| Crystal | Case | Method | Remark | Smallest bond length r(N–In) at the defect centre (64-site cell, one-point Brillouin-zone sampling) [Å] |
|---|---|---|---|---|
| ZB InP | V_P-N_P complex, charge state +1, C1 symmetry | PBEsol at r²SCAN's lattice | the structure may be metastable in r2SCAN | 2.165 |